DFT results

Compound, Symmetry, System, Functional, Remark, Result
pristine Mo(110), -, "band of the symmetric Mo-F stretch of F bonded to three Mo (one mode per cell) at the reacting site before the step F* + H* → HF (earlier: HF dissociates at a bond to H), 1.1 nm² per periodic cell", rev-vdW-DF2, such values missed their lab check in r2SCAN+rVV10, harmonic vibrational wavenumber ν̃ 396 cm-1
HfF4 (100) surface, -, "reaction HfI3* + F* → Hf vacancy + HfFI3(g) at a top Hf atom (originally bonded to 6 F), 1.52 nm² slab cell", rev-vdW-DF2//r2SCAN+rVV10, not checked against measurements, energy required for desorption of the etch product 1.77 eV
oxygen-deficient Ba-doped rutile TiO2 (1 Ti-site Ba and 1 O vacancy in 8 f.u.), -, "lowest-energy configuration in the search, zero-stress geometry, symmetry Cm, a ≤ b along the parent rutile axes", DFT-PBEsol, not checked against measurements; the rutile cell is partly reconstructed; undoped rutile TiO2 comes out much too soft; includes local shifts around the defects, mean polar off-centring of titanium along the a axis 0.010 Å; average polar shift of Ti in the b direction 0.010 Å; average polar displacement of Ti along c 0.014 Å; ionic polarisation using formal charges 6.1 μC cm⁻²
amorphous InGaZnO4 (cooled at 270 K/ps), -, "24 Zn atoms, defect-free, quenched sample 1", r2SCAN with semicore states, such values missed their lab check; a learned potential made the glass, average magnitude of the ⁶⁷Zn quadrupole coupling constant C_Q over all Zn atoms 24.6 MHz; mean zinc-67 quadrupolar coupling magnitude C_Q for the 21 atoms with 4 oxygen nearest neighbours 23.4 MHz
reaction of NbF5 with HCl to form NbClF4 and HF in the gas phase, -, -, ωB97X-D3(BJ), -, new Nb–Cl bond length in the first product 2.25 Å; Mayer's bond order for the new niobium-chlorine bond in the first-listed product 1.12; Hirshfeld charge of Nb in the first product 1.06 e; r(H–F) for the bond formed in the second product 0.93 Å; Mayer bond order of the new H-F bond in the second product 0.97
clean rhodium (111) surface, -, "ordered monolayer of the thiol C4H10S (R-SH → RS* + ½ H2, R = butyl), surface density 4.6 molecules per nm², 2 in each cell", BEEF-vdW on rev-vdW-DF2 geometries, this kind of calculation missed its lab check; such changes were mostly too negative, work function change upon coating -1.54 eV
gas-phase dissociative ionization e⁻ + 4-NCC6H4NH2 → C7H5N2⁺ (SMILES N#Cc1ccc([NH])cc1) + H + 2 e⁻, -, parent molecule: 4-aminobenzonitrile, CCSD(T)//ωB97X-D3(BJ), -, minimum energy thermochemically required for the reaction at 0 K 12.49 eV
ZrO2 in the polar orthorhombic Pca2_1 structure doped with Sn at 6.25% of cation sites and containing uncompensated O vacancies at 3.12% of O sites, -, "stress-free, single Zr30Sn2O62 special quasirandom structure, collective polarization reversal through the Pbcm intermediate with oxygen crossing the cation planes", DFT-r2SCAN, not checked against measurements, "energy barrier to polarisation reversal, ΔEb 126.0 meV per formula unit; energy of the switched state referenced to the as-built state, dopants staying on the same sites 0.0 meV per formula unit; Psp (half the switching charge along c) 67.5 μC cm⁻²"
4H-SiC, P63mc, "interstitial C, net spin 2 μB at charge 0 and 1 μB at charge -1, in a metastable form at charge 0", DD-r2SCAN, "from an extrapolated curve; such barriers missed their lab check, and real ones can be far lower", "classical barrier to hole trapping by the defect in charge state -1, from configuration-coordinate curves 2.17 eV"
"MeOH adsorbed on hydroxylated anatase TiO2(001), with 4.7 terminal OH per nm²", -, "not dissociated, surface concentration 0.78E14 cm-2", r2SCAN+rVV10, the real surface's reconstruction is left out, "closest H···O hydrogen-bonding contact, surface O-H as donor 1.51 Å; largest change in d(O–H) from the free to the adsorbed molecule 0.022 Å; largest change in d(C–O) from the free to the adsorbed molecule 0.011 Å; largest change in d(C–H) from the free to the adsorbed molecule -0.004 Å"
amorphous Si3N4 with 4.3 NH2 and 4.3 NH per nm², -, "reaction N-H* + HfCl4 → N-HfCl3* + HCl (first ligand exchange), 1.16 nm² cell", ωB97M-V//r2SCAN+rVV10, r2SCAN+rVV10 missed its lab check on barriers; a lower path may exist; its edge-sharing tetrahedra may be unusually reactive; one patch of a glass that a learned potential made, "Ea (relative to the adsorbed state) 1.26 eV; ETS relative to separated reactants -1.04 eV; reverse barrier from an intermediate 0.34 eV; max(Ej − Ei) over all states i and later states j of the reaction path, including the desorbed state 1.52 eV"
gas-phase dissociative ionization e⁻ + BMe2(NH2) → BMe2 + NH2⁺ + 2 e⁻, -, -, B2GP-PLYP-D3(BJ)//ωB97X-D3(BJ), not checked against measurements, minimum energy thermochemically required for the reaction at 0 K 16.84 eV
the gas-phase dissociative electron attachment e⁻ + Mo(O)Me → MoO + CH3⁻, -, -, B2GP-PLYP-D3(BJ)//ωB97X-D3(BJ), not checked against measurements, minimum energy thermochemically required for the reaction at 0 K 2.93 eV
InAs, F-43m, "Al substituting for In at the (110) antiphase boundary, translated along the interface relative to the ideal geometry, total charge 0", HSE06 on r2SCAN geometries, not checked against measurements; the reference site may not be converged, "segregation energy at the site closest to the fault plane (negative = bound) 0.186 eV; ΔE_seg (most favorable site near the fault, negative = segregation favored) 0.057 eV"
one adsorbed Al atom on an Cu(111) substrate, -, before reaction with the surface, RPBE, the same calculation in r2SCAN+rVV10 missed its lab check, adsorption energy relative to the isolated gas-phase atom (positive = exothermic) 2.64 eV
ScAl7N8, Cm, "Y substituting for Sc (Y_Sc), alloy with an ordered atomic arrangement", DD-RSH-CAM, -, "no-phonon line energy for electron trapping by the defect in charge state +1 4.96 eV; reorganization energy for electron capture by the q = +1 defect 0.86 eV; mean phonon energy ħω for electron capture at q = +1 71 meV; S (Huang–Rhys, lower bound) for e⁻ capture at q = +1 12.1; classical barrier for nonradiative electron capture in the +1 charge state 4.88 eV; peak emission energy Eem for electron capture at charge +1 (if radiative) 4.10 eV"
polar orthorhombic (Pca21) ZrO2 with Ce on 6.25% of the cation sites, -, "(001) film at +3% biaxial strain, one quasi-random Zr30Ce2O64 cell, single domain, axis 1 the long one and 3 along the polarization as counted from fluorite", DFT (LDA), not checked against measurements, e33 piezoelectric coefficient -2.70 C/m2; e31 piezoelectric coefficient -2.91 C/m2; e32 piezoelectric coefficient -2.21 C/m2; e15 piezoelectric coefficient -0.55 C/m2; e24 piezoelectric coefficient 0.52 C/m2
substitutional N on the O site in amorphous In-Zn-O (In:Zn = 1:5), -, "site: O, original first shell: 3 Zn at 1.96/1.98/2.00 Å + 1 In at 2.23 Å", DD-PBE0, "a learned potential made the glass; not checked against measurements, and a related check on crystals missed; one site in one model", (+/−) transition level below the conduction band 1.06 eV; (+/−) transition level above the valence band 1.61 eV
one Hf atom on a free-standing pristine NbS2 monolayer with the trigonal prismatic 1H structure, -, at the saddle point for penetration through the sheet, rev-vdW-DF2, -, sheet distortion energy (E_dist) 6.45 eV
vacant O site near the boundary between non-crystalline Al2O3 and non-crystalline InGaZn4O7, -, "within a-Al2O3, 3.9 Å beyond interface 2, first shell of 4 Al", DFT-HSE06, one site in one model; one charge is only metastable; this method missed its lab check, "Et − Ev (+1/0), a-InGaZn4O7 3.54 eV; trap level (+1/0) below EC of a-InGaZn4O7 -1.06 eV; Et − Ev (+1/0), a-Al2O3 3.42 eV; trap level (+1/0) below EC of a-Al2O3 2.02 eV"
reaction 2 Ni(EtCp)2(g) + 3 Al(CH3)3(g) → Ni2Al3(s) + 4 cyclo[C(CHCH3)CHCHCHCH](g) + 9/2 C2H4(g) + 13/2 H2(g), -, -, RPBE//rev-vdW-DF2, "this method missed its lab check, putting depositions too far uphill", "electronic energy change of the reaction, ΔE 3.74 eV; Gibbs free energy change at 200 °C for gaseous reactants and products each at 1 bar -3.06 eV; Gibbs free energy change at 300 °C for gaseous reactants and products each at 1 bar -4.20 eV; Gibbs free energy change at 400 °C for gaseous reactants and products each at 1 bar -5.35 eV"
Pb2Bi2Te5, P-3m1, r2SCAN-relaxed structure, DFT-r2SCAN, "without dispersion, so weakly bound layers or chains may lie too far apart; its Fermi surface is small, so slight doping could change this greatly; it has a gap, or nearly one, in some functional, so may be no metal", average carrier speed at the Fermi level 4.29 ×10⁵ m/s
the reaction Al(CH3)Cl2* → AlCl2* + CH3* on Ru(0001), -, -, harmonic transition-state theory on optB88-vdW//rev-vdW-DF2, "the same calculation in rev-vdW-DF2 missed its lab check on barriers; a bond is so stretched that an adsorbate may be little more than its pieces; no saddle, as the path falls straight to the products", "log10(k1/s⁻¹), forward step, T = 200 °C 9.5; log10(k1/s⁻¹), forward step, T = 300 °C 9.8; log10(k1/s⁻¹), forward step, T = 400 °C 9.9"
fully passivated Ge(100)-2×1 with one OH on each dimer atom along one side of the row and one H on each along the other, -, "band of the symmetric C-H stretch of CH3 bonded to N (mixed with the C-H stretch of CH2 bonded to C and N; 3 modes per cell) at the reacting site after the step O-H* + Hf(NEtMe)4 → O-Hf(NEtMe)3* + HNEtMe, 1.3 nm² per periodic cell", DFT-PBEsol, the product may have lower forms, ⟨d⟩ of the stretching bonds 1.112 Å